First-principles data

IrTiO4 (space group Cmmm), neutral V_{Ti} center, supercell size: 24 atoms
functional: PBEsol
average nearest-neighbor outward relaxation at the defect site: 0.153 Å
largest displacement of a host atom: 0.197 Å

TaVC2 (space group R-3m), neutral v_{Ta} center, supercell size: 28 atoms
functional: r2SCAN
average nearest-neighbor outward relaxation at the defect site: 0.014 Å
largest displacement of a host atom: 0.159 Å

ordered Zr0.5Ti0.5O2 (space group Pnc2), neutral Zr_{Ti} center, supercell size: 24 atoms
functional: PBEsol
average nearest-neighbor outward relaxation at the defect site: 0.129 Å
largest displacement of a host atom: 0.166 Å

ordered Zr0.5Ti0.5PtSi2 (space group Pm), neutral V_{Si} center (site 1 of 4), supercell size: 32 atoms
functional: PBE
average nearest-neighbor outward relaxation at the defect site: -0.045 Å
largest displacement of a host atom: 0.308 Å

TaB (tantalum monoboride) (space group Fm-3m), neutral V_{Ta} center, supercell size: 32 atoms
functional: PBEsol
average nearest-neighbor outward relaxation at the defect site: -0.035 Å
largest displacement of a host atom: 0.035 Å

GeSi11 (space group P-4m2), neutral V_{Ge} center, supercell size: 48 atoms
functional: PBE
average nearest-neighbor outward relaxation at the defect site: -0.182 Å
largest displacement of a host atom: 0.195 Å

SnInSr (space group P63/mmc), neutral V_{Sr} center (next to 6 Sn), supercell size: 36 atoms
functional: r2SCAN
average nearest-neighbor outward relaxation at the defect site: -0.034 Å
largest displacement of a host atom: 0.109 Å

Ga2AlPAs2 (space group P3m1), neutral Ga-on-As antisite (next to 3 Al and 1 Ga), 24-atom cell
functional: PBE
average nearest-neighbor outward relaxation at the defect site: 0.036 Å
largest displacement of a host atom: 0.061 Å

Zn3CdMg2O6 (space group P3m1), neutral V_{O} center (site 4 of 6), supercell size: 36 atoms
functional: PBE
average nearest-neighbor outward relaxation at the defect site: -0.188 Å
largest displacement of a host atom: 0.311 Å

NbTiSr2O6 (space group P4/mmm), neutral V_{O} center (next to 1 Nb and 1 Ti), supercell size: 30 atoms
functional: PBEsol
average nearest-neighbor outward relaxation at the defect site: -0.006 Å
largest displacement of a host atom: 0.137 Å

ordered Ge0.5Si0.5O2 (space group P-421m), neutral V_{Si} center, supercell size: 24 atoms
functional: PBEsol
average nearest-neighbor outward relaxation at the defect site: 0.105 Å
largest displacement of a host atom: 0.140 Å

NiCdO2 (space group R-3m), neutral V_{Ni} center, supercell size: 32 atoms
functional: PBE
average nearest-neighbor outward relaxation at the defect site: 0.151 Å
largest displacement of a host atom: 0.180 Å

MoNbSSe3 (space group P3m1), neutral Se_{S} center, supercell size: 24 atoms
functional: PBE+D3(BJ)
average nearest-neighbor outward relaxation at the defect site: 0.062 Å
largest displacement of a host atom: 0.066 Å

Gd3LaO6 (space group Pm), neutral V_{O} center (site 4 of 6), supercell size: 30 atoms
functional: PBE
remark: doubtful: the result may have an error that comes from the set-up or the analysis
average nearest-neighbor outward relaxation at the defect site: 0.013 Å

AlCuPt2 (space group Pmmm), neutral V_{Al} center, biaxial ε∥ = +1% on (100) ≡ {110}_tet, 32 atoms/cell
functional: PBE
average nearest-neighbor outward relaxation at the defect site: -0.010 Å
largest displacement of a host atom: 0.107 Å

SnSi5C6 (space group P3m1), neutral V_{Si} center (site 3 of 5), supercell size: 36 atoms
functional: PBE
average nearest-neighbor outward relaxation at the defect site: 0.257 Å
largest displacement of a host atom: 0.282 Å